First-principles data

hexagonal lanthanum oxide, pair made of an O interstitial and a Ge substitutional on La, ground-state configuration in each charge state by HSE06 (remark: the pair may not be bound; not checked against measurements) => relaxation volume of the defect with charge +1, electron chemical potential at the VBM 0.7 Å3, V$_{rel}$ (q = +1, E$_{F}$ = CBM) 1.5 Å3, strain derivative of the defect formation energy, dE_f/dε, for biaxial tension in the (001) plane, q = +1, E$_{F}$ at the VBM 196 meV/%, rate of change of the formation energy with uniaxial-stress tensile strain along [100], q = +1, Fermi energy at the valence band edge, lowest value over orientations -48 meV/%, max ∂E$_{form}$/∂ε for [100] uniaxial stress, tension positive, maximum taken over orientations, charge state q = +1, ε$_{F}$ = VBM 75 meV/%